Calculated properties

Task: estimate the r²SCAN+rVV10 result for P42/nmc tetragonal ZrO2 containing 12.5% titanium on the metal sites (in-plane cell vectors of the polar phase's (111) plane scaled by 0% biaxial strain, own orientation of lowest energy, one special quasi-random Zr28Ti4O64 cell) (remark: not checked against measurements; the tetragonal cell is distorted, and is tetragonal only on average).
Answer: shortest lattice parameter of the pseudocubic cell 5.046 Å, median of the three pseudocubic lattice parameters 5.059 Å and longest pseudocubic lattice parameter 5.257 Å

Task: estimate the PBEsol result for HfO2 (Pbcn, SG 60) with gallium at 18.8% of cation sites, charge neutrality being kept by oxygen vacancies at 4.69% of oxygen sites (relaxed lattice parameters and positions (zero stress), one Hf26Ga6O61 SQS, no configurational averaging) (remark: not checked against measurements).
Answer: shortest lattice parameter of the pseudocubic cell 4.870 Å, median of the three pseudocubic lattice parameters 5.156 Å and longest pseudocubic lattice parameter 5.661 Å

Q: What does HSE06 give for Lu-doped monoclinic ZrO2 (P21/c) with Lu on 12.5% of cation sites and charge-compensating vacancies on 3.12% of O sites (relaxed lattice parameters and positions (zero stress), one Zr28Lu4O62 SQS, no configurational averaging) (remark: not checked against measurements)?
A: The shortest lattice parameter of the pseudocubic cell is 5.188 Å, the median of the three pseudocubic lattice parameters is 5.219 Å and the longest pseudocubic lattice parameter is 5.332 Å.

Task: estimate the HSE06 result for monoclinic (P21/c) HfO2 with Ga on 12.5% of the cation sites and Ta on 12.5% of the cation sites (stress-free, one quasi-random Hf24Ga4Ta4O64 cell) (remark: not checked against measurements).
Answer: shortest lattice parameter of the pseudocubic cell 5.080 Å, median of the three pseudocubic lattice parameters 5.091 Å and longest pseudocubic lattice parameter 5.304 Å

Task: estimate the r²SCAN+rVV10 result for magnesium-doped HfO2, antipolar orthorhombic phase (Pbca), 3.12% of cation sites doped, 1.56% of oxygen sites vacant as compensation (in-plane cell vectors of the polar phase's (111) plane scaled by -2% biaxial strain, own orientation of lowest energy, one special quasi-random Hf31MgO63 cell) (remark: not checked against measurements).
Answer: shortest lattice parameter of the pseudocubic cell 4.962 Å, median of the three pseudocubic lattice parameters 5.024 Å and longest pseudocubic lattice parameter 5.180 Å

Q: What does r²SCAN+rVV10 give for Ca/Ta co-doped tetragonal ZrO2 (P42/nmc) with 3.12% Ca and 6.25% Ta on the cation sites (relaxed lattice parameters and positions (zero stress), one Zr29Ta2CaO64 SQS, no configurational averaging) (remark: not checked against measurements)?
A: The shortest lattice parameter of the pseudocubic cell is 5.079 Å, the median of the three pseudocubic lattice parameters is 5.090 Å and the longest pseudocubic lattice parameter is 5.197 Å.

Q: What does PBEsol give for Ge-doped monoclinic Hf0.5Zr0.5O2 (P21/c) with 6.25% of cation sites substituted (in-plane cell vectors of the polar phase's (001) plane scaled by +3% biaxial strain, own orientation of lowest energy, one special quasi-random Hf15Zr15Ge2O64 cell) (remark: not checked against measurements)?
A: The shortest lattice parameter of the pseudocubic cell is 5.061 Å, the median of the three pseudocubic lattice parameters is 5.165 Å and the longest pseudocubic lattice parameter is 5.425 Å.

Q: What does LDA give for tetragonal (P42/nmc) HfO2 with Ca on 3.12% of the cation sites and compensating vacancies on 1.56% of the O sites (clamped to the polar phase's (001) plane at 0% biaxial strain, in its own lowest orientation, one quasi-random Hf31CaO63 cell) (remark: not checked against measurements)?
A: The shortest lattice parameter of the pseudocubic cell is 4.981 Å, the median of the three pseudocubic lattice parameters is 5.008 Å and the longest pseudocubic lattice parameter is 5.185 Å.